Within r2SCAN+U, La7Mo7O30 (R-3) is found to have an electron band mass of 2.10 m_e.
Within r2SCAN+rVV10, KCrO3(IO3) (P21/c) is found to have an energy separation between the two highest valence bands of 0.00 eV.
Within DFT-r2SCAN, RhIrGa2 (No. 123) is found to have a 4p orbital population per Ga atom (occupied states) of 2.1 and a barycentre of the filled part of the Ga 4p band referenced to the Fermi energy of -5.32 eV.
Within DFT-r2SCAN, Rh2SiAs (No. 31) is found to have a volume-normalized absorption cross section of a small nanosphere in water (400–700 nm) of 9.4 μm²/μm³ and a volume-normalized absorption cross section of a small nanosphere in water (700–1350 nm) of 3.3 μm²/μm³.
LaAu2In3 (C2/m) was studied in DFT-r2SCAN, where its absorptive part of the interband relative permittivity at 0.5 eV equals 70, its absorptive part of the interband relative permittivity at 0.75 eV equals 58, its absorptive part of the interband relative permittivity at 1 eV equals 50, its absorptive part of the interband relative permittivity at 1.25 eV equals 46, its absorptive part of the interband relative permittivity at 1.5 eV equals 41 and its absorptive part of the interband relative permittivity at 2 eV equals 24.
Within DFT-r2SCAN, Ra(BF4)2 (No. 12) is found to have a mean Bader effective charge QB of Ra of 1.85 e, a mean Bader effective charge QB of B of 2.52 e and a mean Bader effective charge QB of F of -0.86 e.
MgZr2Au (No. 99) was studied in DFT-r2SCAN, where its principal component of the electric field gradient at the magnesium site equals -0.33 ×10²¹ V/m², its quadrupole asymmetry parameter for magnesium equals 0.00, its unsigned quadrupole coupling constant (QCC) of Mg equals 1.59 MHz and its highest zero-field quadrupole resonance frequency of the Mg nuclei equals 0.476 MHz.
Ba3LaAu4 (P4/mmm) was studied in DFT-r2SCAN, where its C11 equals 68.0 GPa, its C12 equals 31.3 GPa, its C13 equals 28.4 GPa, its C33 equals 71.0 GPa, its C44 equals 13.3 GPa and its C66 equals 17.4 GPa.
Y3SnN2 (No. 194) was studied in DFT-r2SCAN, where its Re(ε) at 633 nm equals -3.4 and its optical dielectric constant (imaginary part, 633 nm) equals 13.
Within DFT-r2SCAN, La3YGe2 (No. 71) is found to have a largest sphere-integrated spin magnetic moment of 0.20 Bohr magnetons.
Within DFT-HSE06, Na3DyY2S6 (No. 12) (remark: 4f levels left out) is found to have a theoretical min. direct gap of 3.61 eV.
V5Mo3 (No. 65) was studied in DFT-r2SCAN, where its ħω_p equals 6.62 eV, its rms Fermi velocity ⟨v_F²⟩^(1/2) equals 4.74 ×10⁵ m/s, its ρλ equals 5.80 ×10⁻¹⁶ Ω m², its minimum plasma energy ħω_p equals 6.37 eV, its Drude plasma energy (maximum over directions) equals 6.74 eV and its ρλ product along the best axis equals 5.38 ×10⁻¹⁶ Ω m².